| Formula | Space group | Theory | Remark | Highest Γ-point phonon frequency [cm-1] |
|---|---|---|---|---|
| tetracalcium trialuminate sulfate | No. 82 | r²SCAN | without LO-TO splitting | 1123 |
| YAg(CO₃)₂ | No. 15 | r²SCAN | without LO-TO splitting | 1560 |
| MoNiP2 | P63/mmc | r²SCAN | without LO-TO splitting | 393 |
| Y3Si5ON9 | Pbcm | r²SCAN | without LO-TO splitting | 1196 |
| BiCrAsO6 | C2 | r2SCAN+U | without LO-TO splitting | 707 |
| Lu₄Zr₃O₁₂ | No. 2 | r²SCAN | without LO-TO splitting | 724 |
| NaLiSiF₆ | No. 149 | r²SCAN | without LO-TO splitting | 734 |
| Ag2TeSe2S | Cc | r2SCAN+rVV10 | without LO-TO splitting | 322 |
| V2F7 | C2/c | r2SCAN+U | without LO-TO splitting | 774 |
| tau-Co₂₀Al₃B₆ | - | r²SCAN | without LO-TO splitting | 586 |
| CsH₅P₂O₆ | No. 15 | r²SCAN | has imaginary modes; without LO-TO splitting | 2797 |
| Mo3Ir | Pm-3n | r²SCAN | has imaginary modes; without LO-TO splitting | 262 |